Computed values

With DFT-r2SCAN, we obtain for AlLiCs2H6 in No. 164 a volume of 16.2 Å³ per atom.
Calculations on CrCaF4 in No. 140 (double counting: following, kelvin: 600) with PBEsol+DMFT at 600 K yield a magnetic ions' share of the states at the poorer edge of the gap by DMFT, taken as 0 if there is no gap or a wide band sets it of 91 % and a mean lasting moment of the Cr atoms by DMFT of 3.9 μB.